DFT results

Nb incorporated on the Si sublattice (Nb_{Si}) in 4H-silicon carbide (ground-state configuration in each charge state) was studied in HSE (remark: not checked against measurements), where its charge-state transition level (0/−1) referenced to the VBM equals 2.80 eV, its pressure coefficient of ε(0/-1) − E_V equals 7 meV/GPa and its rate of change with pressure of E_C − E_T for the (0/-1) level equals -5 meV/GPa.
A Ti–vacancy defect pair (Ti_{Hf}–V_{O}) in monoclinic hafnium dioxide (O site in a shell of 3 Hf, mean radius 2.08 Å, charge states +1 and 0 with net moments of 1 μB and 2 μB respectively) was studied in HSE, where its charge-state transition level (+1/0) referenced to the VBM equals 4.18 eV and its charge-state transition level (+1/0) under the CBM equals 1.54 eV.
A C–Ga defect pair (C_{O}–Ga_{Zr}) in m-zirconium oxide (ground-state configuration in each charge state) was studied in r²SCAN (remark: its two charges lie on unlike sites or axes; not checked against measurements), where its charge-state transition level (+1/−3) referenced to the VBM equals 2.67 eV, its pressure coefficient of ε(+1/-3) − E_V equals 20 meV/GPa and its rate of change with pressure of E_C − E_T for the (+1/-3) level equals -19 meV/GPa.
Within DD-RSH-CAM, Ag on Hf's site in HfZrO4 (P-1) (an ordered alloy) (remark: less sure for a partly filled d or f shell) is found to have a charge-state transition level (+1/−1) referenced to the VBM of 2.05 eV, a charge-state transition level (+1/−1) under the CBM of 4.47 eV, a charge-state transition level (−1/−2) referenced to the VBM of 2.39 eV, a charge-state transition level (−1/−2) under the CBM of 4.14 eV, a charge-state transition level (−2/−3) referenced to the VBM of 3.38 eV and a charge-state transition level (−2/−3) under the CBM of 3.15 eV.
Ta incorporated on the Ga sublattice (Ta_{Ga}) in gallium(III) phosphide (total spin moment of 1 μB in the +1 charge state and 2 μB in the 0 charge state) was studied in HISS (remark: this method missed its lab check), where its charge-state transition level (+1/0) referenced to the VBM equals 0.93 eV and its charge-state transition level (+1/0) under the CBM equals 1.61 eV.